Computed values

| Compound | Theory | Ba-L bond length in the reactant (L = leaving ligand, bound through O) [Å] | Total Wiberg-Mayer bond order to the leaving ligand | Relaxed bond stiffness (inverse compliance) of the bond being cleaved [N/m] | net charge on the dissociating ligand in the undissociated reactant from Bader analysis [e] | Electronic dissociation energy with fragments kept at their geometries in the reactant [kJ mol⁻¹] |
|---|---|---|---|---|---|---|
| gas-phase reaction Ba(OiPr)2 → Ba(OiPr) + OiPr | PBE0-D3(BJ) | 2.253 | 0.33 | 175 | -0.79 | 388 |
| gas-phase reaction Ba(OMe)2 → Ba(OMe) + OMe | PBE0-D3(BJ) | 2.253 | 0.32 | 176 | -0.79 | 380 |